When RbPmTe2 (R-3m) is calculated with r2SCAN+rVV10, the mean Bader basin volume (Rb) is 29.8 Å³, the mean Bader basin volume (Pm) is 20.9 Å³ and the mean Bader basin volume (Te) is 51.4 Å³.

When Ba3Sc2HfO9 (P-3m1) is calculated with r²SCAN, the mean Bader basin volume (Ba) is 22.5 Å³, the mean Bader basin volume (Sc) is 8.1 Å³, the mean Bader basin volume (Hf) is 9.7 Å³ and the mean Bader basin volume (O) is 14.0 Å³.

We ran HSE06 on orthorhombic LaCm₃O₄Br₄ (No. 38) and found that its calculated least direct gap is 5.38 eV and its calculated band gap with spin-orbit coupling is 5.00 eV.

We ran r²SCAN on YZrS (P4/nmm) and found that its mean Bader basin volume (Y) is 15.9 Å³, its mean Bader basin volume (Zr) is 26.5 Å³ and its mean Bader basin volume (S) is 25.7 Å³.

When orthorhombic RbHg₂AlSe₄ (No. 23) is calculated with r2SCAN+rVV10, the distance to the next valence band is 0.22 eV.

When tetragonal ScFeNiGe₂ (No. 119) is calculated with r²SCAN, the mean spins with what they induce (Fe) is 2.83 μB.

When hexagonal SrCu₄Al₆ (No. 187) is calculated with r²SCAN, the plasma frequency is 4.61 eV, the rms Fermi velocity is 7.47 ×10⁵ m/s, the resistivity times mean free path is 19.3 ×10⁻¹⁶ Ω m², the lowest plasma frequency is 3.92 eV, the highest plasma frequency is 5.74 eV and the resistivity times mean free path along best axis is 12.6 ×10⁻¹⁶ Ω m².

We ran r2SCAN+rVV10 on C5H14N2O7Se2V (P21) and found that its electrons per atom (filled shells, N 2p) is 3.1, its band centre from the valence band top (filled shells, N 2p) is -8.25 eV, its electrons per atom (filled shells, H 1s) is 0.5, its band centre from the valence band top (filled shells, H 1s) is -6.88 eV, its electrons per atom (filled shells, V 3d) is 3.0 and its band centre from the valence band top (filled shells, V 3d) is -3.53 eV.

When orthorhombic C₂H₆ClN₅ (No. 19) is calculated with HSE06, the calculated least direct gap is 5.78 eV and the calculated band gap with spin-orbit coupling is 5.73 eV.

We ran r²SCAN on Ti4Sb2AsP (P-3m1) and found that its electrons per atom (filled shells, Ti 3d) is 3.0, its band centre from the Fermi level (filled shells, Ti 3d) is -2.20 eV, its electrons per atom (filled shells, Sb 5s) is 1.6, its band centre from the Fermi level (filled shells, Sb 5s) is -9.75 eV, its electrons per atom (filled shells, Sb 5p) is 3.7 and its band centre from the Fermi level (filled shells, Sb 5p) is -3.06 eV.

We ran r²SCAN on tetragonal Hf₅VRu₄ (No. 123) and found that its formation energy is -0.71 eV per atom.

We ran r2SCAN+rVV10 on tetragonal TbScSb (No. 129) (remark: metallic, and in good metals electrons carry most of the heat) and found that its bulk over shear modulus is 1.62, its longitudinal sound speed is 4.44 km/s, its transverse sound speed is 2.59 km/s, its mean sound speed is 2.87 km/s, its Debye temperature is 290 K and its minimum lattice thermal conductivity is 0.62 W/(m K).

We ran r2SCAN+rVV10 on orthorhombic GeF₂ (No. 62) and found that its distance to the next valence band is 0.00 eV.

We ran r²SCAN on CuRhSe2 (R-3m) and found that its mean Bader basin volume (Cu) is 22.4 Å³, its mean Bader basin volume (Rh) is 15.5 Å³ and its mean Bader basin volume (Se) is 23.2 Å³.

We ran r²SCAN on monoclinic Ag₅Au₅Al₂ (No. 12) and found that its interband ε2 (0.5 eV) is 123, its interband ε2 (0.75 eV) is 60, its interband ε2 (1 eV) is 37, its interband ε2 (1.25 eV) is 21, its interband ε2 (1.5 eV) is 13 and its interband ε2 (2 eV) is 8.3.

When Li6HO(PO4) (F-43m) is calculated with r2SCAN+SOC, the valence spin splitting is 0.00 meV and the conduction spin splitting is 0.00 meV.

When orthorhombic YRhIn₂ (No. 63) is calculated with r²SCAN, the electrons per atom (filled shells, Y 4d) is 1.9, the band centre from the Fermi level (filled shells, Y 4d) is -2.43 eV, the electrons per atom (filled shells, Rh 4d) is 8.5, the band centre from the Fermi level (filled shells, Rh 4d) is -2.30 eV, the electrons per atom (filled shells, In 5s) is 1.0 and the band centre from the Fermi level (filled shells, In 5s) is -6.15 eV.

When tetragonal GdGa₆ (No. 125) is calculated with r²SCAN, the plasma frequency is 4.10 eV, the rms Fermi velocity is 9.51 ×10⁵ m/s, the resistivity times mean free path is 29.5 ×10⁻¹⁶ Ω m², the lowest plasma frequency is 2.61 eV, the highest plasma frequency is 4.67 eV and the resistivity times mean free path along best axis is 23.6 ×10⁻¹⁶ Ω m².

When trigonal CsAgTcF₆ (No. 163) is calculated with r²SCAN, the volume is 21.4 Å³ per atom.

When hexagonal MnFeGa (No. 194) is calculated with r²SCAN, the formation energy is -0.10 eV per atom.

When monoclinic RbCuCl₃ (No. 15) is calculated with r²SCAN, the bulk modulus is 16 GPa.

When orthorhombic Ag₅PSe₄Cl₂ (No. 38) is calculated with r²SCAN, the electron effective mass is 0.22 electron masses.

We ran r2SCAN+rVV10 on monoclinic BaBe₂Cl₆ (No. 15) and found that its electron mass (along b) is 1.8 m_e, its electron mass (along c) is 1.9 m_e and its electron mass (normal to the bc plane) is 2.7 m_e.

We ran r²SCAN on rhombohedral NiPt₂Zn₄ (No. 166) and found that its interband ε2 (3 eV) is 10 and its interband ε2 (5 eV) is 5.7.